According to PBE+D3, cubic ordered Al2Mg0.5Zn0.5O4 [F-43m] (+2% biaxial strain parallel to (111)) has a calculated E_gap of 3.92 eV.